Calculated properties

Crystal & Space group & Theory & Result \\
\hline
Li2BeGe & F-43m & r²SCAN+rVV10 & K$_{0}$ 63 GPa \\
Pd$_{3}$LiH$_{4}$ & Pbam & r2SCAN meta-GGA & Allen-Dynes logarithmic average frequency ω$_{ln}$ calculated with the r2SCAN functional 18.5 meV; defect-free London length λ$_{L}$ with the r2SCAN functional 60 nm; clean-limit coherence length (r2SCAN) 49 nm; r2SCAN superconducting gap anisotropy on the Fermi surface 59 %; λ⟨ω²⟩ (r2SCAN) 2727 meV² \\
BaGe$_{2}$P$_{2}$ & P4$_{2}$mc & r²SCAN+rVV10 & magnetization M 0.0 Bohr magnetons per atom \\
Sc2AsSe & P4/mmm & r2SCAN meta-GGA & heat of formation -1.7 eV/atom \\
AlZnON & Pca2$_{1}$ & Boltzmann equation in the hybrid HSE06 & relative coherence contribution to the lattice thermal conductivity at 300 K (BTE, HSE06) 0.79 %; anisotropy factor κ$_{lat}$(max)/κ$_{lat}$(min) at T = 300 K from the BTE with the HSE06 hybrid functional 1.31; phonon thermal conductivity κ$_{ph}$ in the direction where it is lowest, from the Boltzmann equation with HSE06 at 300 K 24.74 W/(m K); mean relative phonon linewidth at 300 K (BTE, HSE06) 0.82 %; HSE06-BTE ⟨κ$_{l}$⟩ at 300 K 28.61 W/(m K); orientation-averaged phonon thermal conductivity at 300 K for a crystallite size of 20 nm, calculated with the HSE06 hybrid functional 5.2 W/(m K) \\
AuSr$_{2}$O$_{3}$ & Cmcm & r²SCAN with independent particles and HSE06's gap, at 589 nm & birefringence Δn at 589 nm for a photon energy below the direct gap 0.230; index of refraction at λ = 589 nm (if hν is below the direct bandgap) 2.41 \\
V$_{3}$GaCoSe$_{8}$ & R3m & r2SCAN meta-GGA & magnetization M 0.0 Bohr magnetons per atom \\
SbTe$_{4}$(1 0 1) slab & P2$_{1}$/m & r²SCAN+rVV10 & workfunction 4.4 eV \\